Within rev-vdW-DF2, the reaction HCl* → Cl* + H* on Al/Cu-terminated θ-CuAl2(101) (remark: this method missed its lab check) is found to have a forward barrier Ea,fwd, referenced to the adsorbed reactant of 0.07 eV and an ETS relative to the gas-phase reactant of -0.19 eV.
Within binary-encounter-Bethe (BEB) theory on G0W0 levels//ωB97X-D3(BJ), gaseous Hf(SiH3)4 (name: tetrakis(silyl)hafnium) (remark: not checked against measurements) is found to have a peak value of the total electron ionisation cross-section Q_ion of 24.9 Å² and an electron energy at the peak of the ionisation cross section of 56 eV.
Within r²SCAN, an O atom (of a hydroxyl; neighbours Ga at 1.94 Å (which has 4 O), Zn at 2.11 Å (4 O), Zn at 2.14 Å (4 O); H at 0.974 Å; 0.97 Å from the defect) at interstitial H (charge +1; as a hydroxyl; nearest metals Ga at 2.4 Å, Zn at 2.5 Å, Zn at 2.6 Å, Ga at 2.8 Å and Ga at 3.1 Å) in amorphous Ga-Zn oxide (Ga:Zn = 2:1) (remark: such values missed their lab check; a learned potential made the glass) is found to have a ¹⁷O C_Q of -5.38 MHz and a η (EFG) of 0.49.
Within rev-vdW-DF2, H2 adsorbed on Ru(10-15) precovered with 2.4 acac per nm² (1.69 nm² cell, acac: acetylacetonate) (remark: it may split as it lands) is found to have a minimum bond length from adsorbed-species hydrogen to surface ruthenium of 1.76 Å and a H–H bond distance in the adsorbate of 0.89 Å.
Interstitial H (charge +1) in amorphous 2:3:1 indium-gallium-zinc oxide was studied in r²SCAN (remark: not checked against measurements; a learned potential made the glass; without the cell's charged background, about 0.2 eV higher per unit of positive charge; with the core hole its sign may differ; some sites aren't minima in HSE06; some sites include a lasting rearrangement of the glass), where its O 1s core-level shift ΔEB in the initial-state approximation, averaged over O within 4 Å of the defect excluding hydroxyl groups and referenced to those atoms without the defect (mean value for 34 sites) equals 0.10 eV, its initial-state ΔEB(O 1s) (mean for non-hydroxyl O within 4 Å of the defect, referenced to the same atoms in the defect-free cell, lowest of 34 sites) equals -0.15 eV and its defect-induced change in the average initial-state 1s binding energy of the same non-hydroxyl oxygen atoms within 4 Å of the defect (maximum across 34 sites) equals 0.25 eV.
I transfer from adsorbed SiI3 to the Ni/Si-terminated NiSi(010) surface (unit cell with b < a < c) to give SiI2* and I* was studied in harmonic transition-state theory on optB88-vdW//rev-vdW-DF2 (remark: the same calculation in rev-vdW-DF2 missed its lab check on barriers; an adsorbate has partly split), where its log10(kf/s⁻¹) at 200 °C equals 10.6, its log10(kf/s⁻¹) at 300 °C equals 10.9 and its log10(kf/s⁻¹) at 400 °C equals 11.1.
Within HSE06, an oxygen–silicon divacancy in zircon (ZrSiO4) (charge -3, spin 1/2, about Cs symmetry, nucleus: O with 1 Si at 1.60 Å and 2 Zr at 2.12 to 2.26 Å, 5.82 Å from the atom with the most spin) is found to have a p-orbital spin population in the atom's PAW sphere of 0.003 electrons.
Within harmonic transition-state theory on optB88-vdW//rev-vdW-DF2, the surface reaction CH3CH(CH3)OH(ads) → CH3CH(CH3)O(ads) + H(ads) on Rh(111) precovered with 1.9 ethylcyclopentadienyl groups per nm² (surface cell area 1.57 nm²) (remark: the same calculation in rev-vdW-DF2 missed its lab check on clean surfaces' barriers; any barrier to entering the layer is left out; may be too fast, as any rise to the separated fragments isn't counted) is found to have a log10 γ (reaction probability per gas-phase collision with the surface, no blocking by the layer, 300 °C) of -1.3.
Within r²SCAN+rVV10, the reaction Ge-Se + H2 → Ge-H + H-Se of one molecule with one Ge-Se bond in GeSe2 in non-crystalline form (initial structure without the molecule, one site selected for a low TS, d(Ge–Se) = 2.56 Å, ∠Ge–Se–Ge = 111°, neighbors: 2 Se (attacked Ge), 2 Ge (leaving Se)) (remark: a learned potential made the glass) is found to have a net charge on the attacked Ge by Bader partitioning of 0.72 e and a leaving Se Bader charge of -0.56 e.
self-trapped holes (a peroxide at charge +2) in amorphous InGaZnO4 (cooled at 270 K/ps) (on atoms within a few Å of an O site at the VBM, initial bond lengths O–Zn 1.94, 1.99, 2.00 Å and O–In 2.22 Å) was studied in r²SCAN (remark: a learned potential made the glass; not checked against measurements, and a related check on crystals missed; a single hole may be bound too weakly; one site in one model; includes a lasting rearrangement of the glass), where its Ec − ε(+2/+1) equals 1.04 eV, its Ec − ε(+1/0) equals 1.31 eV, its ε(+2/+1) − Ev equals 0.45 eV and its ε(+1/0) − Ev equals 0.17 eV.
Within binary-encounter-Bethe (BEB) theory on G0W0 levels//ωB97X-D3(BJ), gaseous IrCl3(OH) (name: trichloro(hydroxo)iridium) (remark: not checked against measurements) is found to have an electron-impact total ionization cross section (TICS) at 12 eV of 0.311 Å², an electron-impact total ionization cross section (TICS) at 15 eV of 2.41 Å², an electron-impact total ionization cross section (TICS) at 20 eV of 6.58 Å², an electron-impact total ionization cross section (TICS) at 30 eV of 12.2 Å², an electron-impact total ionization cross section (TICS) at 50 eV of 16.8 Å² and an electron-impact total ionization cross section (TICS) at 70 eV of 17.7 Å².
diffusion of the pair of substitutional P and a vacancy on Ni sites along the coincidence interface of NiAl(110) with Si-terminated 3C-SiC(111) (coincidence-site match of 10:14 surface cells, θ = 10.9°, SiC strain 1.4%, -0.6%) was studied in PBEsol (remark: the same calculation in r2SCAN missed its lab check; an idealized interface; a path might leave an antisite behind), where its activation energy for migration along [1-10] equals 2.92 eV, its minimum migration barrier over directions, relative to the bulk value equals 0.97 eV and its migration barrier in the easiest direction minus the bulk's, plus the segregation energy equals -0.55 eV.
H segregated to the Σ11 (332)[1-10] symmetric tilt GB in face-centred cubic Cu (interstitial impurity, 3.34 impurity atoms per nm²) was studied in PBEsol + Landauer transport (remark: the same calculation in r2SCAN missed its lab check on pure metals' clean boundaries; may not be converged), where its solute-induced increase in specific grain boundary resistance equals 0.065 fΩ m², its RA product equals 0.246 fΩ m², its average reflection probability R equals 21.7 % and its conductance per area from the Landauer formula equals 0.8796 ×10¹⁵ S/m².
The reaction Sb(CH3)3(g) → Sb(CH3)2* + CH3* (dissociative adsorption) at neighbouring atoms of two dimers in one row (bare Si and bare Si) on H/Si(001)-(2×1), H-covered everywhere but the reaction site (2.36 nm² surface cell) was studied in transition-state theory on r²SCAN+rVV10 (remark: this method missed its lab check on barriers), where its log10[k(400 °C)/s⁻¹], starting from the adsorbed state equals 3.0, its log10[k(600 °C)/s⁻¹], starting from the adsorbed state equals 5.3, its log10[k(800 °C)/s⁻¹], starting from the adsorbed state equals 6.7 and its log10[k(1000 °C)/s⁻¹], starting from the adsorbed state equals 7.6.
Li on Zn's site at the perfect screw dislocation in ZnS [F-43m] (Burgers vector 1/2⟨110⟩, line along ⟨110⟩, core structure: shuffle set, in the middle of a six-membered ring, one defect per 15.2 Å of line) was studied in r²SCAN (remark: this method missed its lab check in Si), where its defect–dislocation interaction energy, attraction counted as positive, Fermi energy 0.12 eV above the valence band edge equals 0.50 eV and its defect–dislocation interaction energy, attraction counted as positive, Fermi energy 2.52 eV above the valence band edge equals 0.47 eV.
Within PBE0-D3(BJ)//ωB97X-D3(BJ), the pre-reactive complex for gas-phase ligand exchange between TaHCl4 and BH3 to form TaH2Cl3 and BH2Cl (multiplicity: singlet) (remark: not checked against measurements) is found to have an enthalpy change from the free reactants at 298 K of -151.1 kJ/mol.